Simulation summary

We ran r2SCAN+D3(BJ) on ZrSe₂ [#166] (at 2 GPa) and found that its (V − V0)/V0 is -5.346 %.

We ran rMS-RPBEl on NbSi [#63] and found that its ΔHf is -0.56 eV atom⁻¹.

When Mg₂Cd₃S₅ [#166] (+1% biaxial strain in the (10-10) plane) is calculated with PBEsol (remark: doubtful), the average ε∞ is 7.567 and the polarization-averaged long-wavelength refractive index is 2.751.

When Ag₂Cu₃Al₂ [#12] is calculated with r2SCAN+rVV10, the D(E) averaged from about 0.4 eV below to about 0.4 eV above EF is 0.243 states/eV per atom.